DFT results

Task: estimate the HSE06-D3(BJ)//r²SCAN+rVV10 with a ωB97M-V cluster correction result for the etch step (*Si)2SiF2 + Br2(g) → (*Si)SiBrF2 + *SiBr (Br2 breaking the Si-Si back bond; once the site has reacted with 1 F2) on Si(111), with one F on each top Si atom (1.15 nm² cell) (remark: r2SCAN+rVV10 missed its lab check on barriers; a lower path may exist; an adsorbed atom starts beneath the surface; other bonds change too).
Answer: reverse barrier height 2.27 eV

Task: estimate the RPBE//r²SCAN+rVV10 result for the reaction In(CH3)3(g) + NH2* → NH(In(CH3)2)* + CH4(g) (exchange with a surface group; the two bonds swap partners) at a surface Ga atom on H/GaN(0001), with the reaction site excluded from the H coverage (θ_H = 0.75 ML, neighbouring Ga site occupied by H, cell area 1.05 nm²) (remark: not checked against measurements; a higher saddle may lie on the way; the saddle covers only a later part of the step; the saddle covers only part of the step; the surface rearranged as it relaxed).
Answer: Eb,rev from an intermediate state 0.34 eV

Task: estimate the DFT-HSE06 result for a Ga dangling bond (backed by three N) near the interface of Al2SiO5 on GaN(0001) (0.9 Å into the GaN from interface 1, the Ga face, (0001), of GaN against Al2SiO5, total charge 0, reaction: among the atoms of Ga• + H2, a step that breaks H-H and forms Ga-H) (remark: one path at one site in one model; a more direct path may be much lower; the end was held apart, and is no minimum; not checked against measurements).
Answer: reverse reaction barrier 0.17 eV

Task: estimate the DFT-HSE06 result for an O vacancy close to the SiO2/Si0.5Ge0.5(001) interface, with unstrained Si0.5Ge0.5 (0.1 Å into the Si0.5Ge0.5 from interface 1, total charge 0, reaction: Si-Si + H2 → Si-H + H-Si) (remark: one path at one site in one model; not checked against measurements).
Answer: reverse reaction barrier 1.79 eV

Task: estimate the RPBE result for a threefold-coordinated Ge atom with one dangling bond and three Ge neighbours, near the interface between GeO2 and Ge(111) (1.0 Å into the Ge from interface 1, total charge 0, reaction: Ge• + H2 → Ge-H + H) (remark: one path at one site in one model; the released atom ends up bonded, not free; may include a change elsewhere in the stack; not checked against measurements).
Answer: reverse reaction barrier 0.73 eV

Task: estimate the RPBE//r²SCAN+rVV10 result for the reaction GeH3SiH3(g) + H* → GeH3* + SiH4(g) (exchange with a surface group; the two bonds swap partners) at a surface Sn atom next to Ge on H-covered Ge(001)-2×1 (2.56 nm² cell) (remark: not checked against measurements; the path's product lies well above the lowest).
Answer: ΔE‡_rev (adsorbed products) 0.93 eV

Task: estimate the r²SCAN+rVV10 result for the reaction O-ZnEt* + H2O → O-Zn(OH)* + C2H6 (co-reactant's ligand exchange; following O-H* + ZnEt2 → O-ZnEt* + C2H6; the grafted Zn is bonded to one O and one OH of the surface) on rutile SnO2(110), hydroxylated with 4.7 terminal OH/nm² and 4.7 bridging OH/nm² (1.29 nm² surface cell) (remark: this method missed its lab check on barriers; a lower path may exist; other bonds change too; sensitive to the slab's thickness).
Answer: ΔE‡_rev (adsorbed products) 1.58 eV

Task: estimate the rev-vdW-DF2//r²SCAN+rVV10 result for the etch step (*NH)SiF2(CH3) + HCl(g) → *NH2 + SiClF2(CH3)(g) (HCl breaking the last Si-N back bond) on α-cristobalite SiO2(101) slab terminated by 4.9 single Si–OH groups per nm² of surface (1.63 nm² surface cell) (remark: r2SCAN+rVV10 missed its lab check on barriers; a higher saddle may lie on the way; the saddle covers only a later part of the step; the saddle covers only part of the step).
Answer: ΔE‡_rev (adsorbed products → TS) 0.52 eV